DFT results

Task: estimate the DFT (PBEsol) result for Si diffusion along the Σ13 (510)[001] STGB in bcc W (remark: the same calculation in r2SCAN missed its lab check).
Answer: energy barrier for migration along [1-50] of the pair formed by Si on a W site and a W vacancy 4.53 eV and energy barrier for Si interstitial or interstitialcy migration along [001] 3.49 eV